Computed values

MgBeGe2As4 (I-4) by r2SCAN meta-GGA => lowest optical phonon frequency at Γ (imaginary shown as negative) 87.42 cm⁻¹
In$_2$CuAsSe$_2$ (I-4m2), under biaxial strain of -1.5% in the (001) plane by BEEF-vdW => lowest optical phonon frequency at Γ (imaginary shown as negative) 42.43 cm⁻¹
PtZn2 (P-3m1) by HISS => lowest optical phonon frequency at Γ (imaginary shown as negative) 88.85 cm⁻¹
NiAgPb₄ (P4/mmm, tetragonal) by r2SCAN meta-GGA => lowest optical phonon frequency at Γ (imaginary shown as negative) 21.28 cm⁻¹
RhPdCuAl (F-43m), at 12 GPa by PET-MAD-S 1.6 (machine-learned potential) => lowest optical phonon frequency at Γ (imaginary shown as negative) 202.5 cm⁻¹
TaPtAl (Imma) by r2SCAN meta-GGA => lowest optical phonon frequency at Γ (imaginary shown as negative) 60.15 cm⁻¹
tetragonal tungsten digermanide (I4/mmm), -0.75% uniaxial deformation along [100] by BEEF-vdW => lowest optical phonon frequency at Γ (imaginary shown as negative) 166.2 cm⁻¹
orthorhombic bismuth molybdenum nitride BiMoN$_{3}$ (Pmc2$_{1}$), constrained to the YMoN$_{3}$ lattice by HSE06 hybrid DFT => lowest optical phonon frequency at Γ (imaginary shown as negative) 41.16 cm⁻¹
rhombohedral GeS$_{3}$Sb (R3m) by r²SCAN+rVV10 => lowest optical phonon frequency at Γ (imaginary shown as negative) 53.71 cm⁻¹
tetragonal Hf-Ti-Cu compound HfTiCu (I4mm), -3% uniaxial deformation along [100] by DFT (PBEsol) => lowest optical phonon frequency at Γ (imaginary shown as negative) 139.2 cm⁻¹
trigonal Pd-Ag-Cu compound PdAgCu (P3m1) by EAM (force field) => lowest optical phonon frequency at Γ (imaginary shown as negative) 66.20 cm⁻¹
Ti3Sn (Pm-3m), +0.5% uniaxial strain along [111] by DFT (PBEsol) => lowest optical phonon frequency at Γ (imaginary shown as negative) 163.5 cm⁻¹